formula	symmetry	functional	result
trigonal InRh$_{3}$Y$_{2}$	P$\bar{3}$m1, trigonal	DFT (r2SCAN)	CIE L* 73; CIELAB a* 6; CIELAB b* (+ yellow, − blue) 6; C* 8
rhombohedral CrTi$_{3}$Sn$_{2}$P$_{6}$O$_{24}$	R3, rhombohedral	r2SCAN+U	average Cr Bader charge 2.00 e; average Ti Bader charge 2.41 e; average Sn Bader charge 1.56 e; average P Bader charge 3.90 e; average O Bader charge -1.49 e
rhombohedral Cs$_{2}$CaTe$_{2}$O$_{6}$	R$\bar{3}$m, rhombohedral	DFT (r2SCAN)	energy separation between the two highest valence bands 0.01 eV
monoclinic GdKGe$_{2}$O$_{6}$	C2/c, monoclinic	r2SCAN shifted to the HSE06 gap	n at 589 nm along the indicatrix axis 14° from the crystallographic c axis 1.73; n$_{b}$(589 nm) 1.77; principal refractive index at 589 nm (28° from a) 1.77
orthorhombic Ga$_{2}$Pt$_{2}$Ti	Pmmn, orthorhombic	DFT (r2SCAN)	N(E$_{F}$) 0.47 per eV per atom
triclinic C$_{20}$H$_{22}$Br$_{2}$I$_{2}$N$_{8}$O$_{4}$S$_{2}$	P$\bar{1}$, triclinic	r2SCAN+rVV10	hole effective mass at 2° from [101] 6.2 m_e
tetragonal ZnPtRhNi	I$\bar{4}$m2, tetragonal	DFT (r2SCAN)	modulus of rigidity 73.5 GPa; Young's modulus 198 GPa; Poisson ratio (ν) 0.35; mass per unit volume 13.2 g/cm³; bulk modulus B 213 GPa; elastic anisotropy (universal index) 3.0
orthorhombic SBr$_{4}$	Ama2, orthorhombic	r2SCAN+rVV10	average S Bader charge 0.21 e; average Br Bader charge -0.05 e